Q: What does one-shot HSE06 on r2SCAN+rVV10 orbitals and geometries give for a free-standing ($\bar{1}$11) slab of monoclinic (P21/c) HfO$_2$ with 5 cation layers (each surface carrying 4 added HF per 44 Å²) (remark: not checked against measurements; sensitive to the arrangement of H; the k-mesh can miss a band edge)?
A: The bulk-referenced electron affinity (average of the two surfaces) is 1.64 eV.

Q: What does one-shot HSE06 on r2SCAN+rVV10 orbitals and geometries give for an isolated slab with 8 metal-atom layers built from bulk ferroelectric Pca21 Hf$_{0.5}$Zr$_{0.5}$O$_2$ in the (101) orientation (polar axis c, Hf and Zr in alternate planes, at +3% biaxial strain, with 1 × (OH⁻ added on the positive face and H⁺ added on the negative face) per 39 Å² cell) (remark: not checked against measurements; sensitive to the arrangement of H; the k-mesh can miss a band edge)?
A: The electron affinity E$_{vac}$ − E$_C$ (bulk E$_C$, surface with positive bound polarization charge) is 2.56 eV and the electron affinity E$_{vac}$ − E$_C$ (bulk E$_C$, surface with negative bound polarization charge) is 0.89 eV.

Task: estimate the one-shot HSE06 on r2SCAN+rVV10 orbitals and geometries result for a free-standing (001) film of 10 cation layers cut from rutile (P42/mnm) TiO2 (2×2 cell, with 8 H2O taken up on each face per 84 Å² cell) (remark: not checked against measurements; sensitive to the arrangement of H; one-shot gaps come out too wide in this compound; the k-mesh can miss a band edge).
Answer: depth of the conduction band minimum below the vacuum level, averaged over both faces 2.83 eV and theoretical electronic band gap (counting any surface states) 4.02 eV

Q: What does HSE06 on r2SCAN+rVV10 geometries give for a free-standing (010) slab of monoclinic (P21/c) ZrO$_2$ with 6 cation layers (each surface carrying 1 added HCl per 27 Å²) (remark: not checked against measurements; sensitive to the arrangement of H; the k-mesh can miss a band edge)?
A: The bulk-referenced electron affinity (average of the two surfaces) is 3.87 eV.